hexagonal BN, Si_B–Be_B, at the measured lattice, charge 0, atom: Be with 3 N at 1.54 to 1.56 Å, part of the defect by r2SCAN ΔSCF (remark: such values missed their lab check, which had only other elements) → Be 1s XPS chemical shift vs. Be on the B site (q = -1) 1.20 eV
wurtzite AlN (space group P63mc, no. 186), Be_Al–B_Al, charge -1, atom: Be with 4 N at 1.79 to 1.98 Å, part of the defect by HSE06 ΔSCF on r2SCAN geometries (remark: such values missed their lab check, which had only other elements) → Be 1s XPS chemical shift vs. Be on the Al site (q = -1) 0.17 eV
diamond (C), O_C–Be_C, charge 0, atom: Be with 3 C at 1.63 Å and 1 O at 1.68 Å, part of the defect by HSE06 ΔSCF on r2SCAN geometries (remark: such values missed their lab check, which had only other elements; one k-point can split like atoms by about 0.3 eV) → Be 1s XPS chemical shift vs. Be on the C site (q = -2) 3.57 eV
zinc-blende InP, Se_P–Be_In, charge 0, atom: Be with 3 P at 2.21 Å and 1 Se at 2.47 Å, part of the defect by PBEsol ΔSCF on r2SCAN geometries (remark: such values missed their lab check, which had only other elements; one k-point can split like atoms by about 0.3 eV) → Be 1s XPS chemical shift vs. Be on the In site (q = -1) 0.60 eV